Computed values

PET-OMat-S (machine-learned potential) run on cubic VCoSi (F-43m) finished: lowest zone-centre optic mode frequency (negative when imaginary) = 295.3 cm⁻¹, orientation-averaged phonon thermal conductivity at 300 K = 44.61 W m-1 K-1, direction-averaged lattice contribution to the thermal conductivity at 300 K with every element isotopically pure = 45.12 W m-1 K-1
PBEsol run on VPd2 (Immm) (remark: without LO-TO splitting) finished: highest Γ-point phonon frequency = 231 cm⁻¹
HSE06 run on tetragonal VNbC2 (I41/amd) finished: electronic DOS in a window of about ±0.2 eV centered on the Fermi energy = 0.398 states/eV per atom
LDA run on CsGaH4 (F-43m) finished: lowest zone-centre optic mode frequency (negative when imaginary) = 90.16 cm⁻¹, mean clamped-ion dielectric constant = 3.050, isotropically averaged refractive index n(λ → ∞) = 1.746, refractive index difference n_e − n_o = 0.000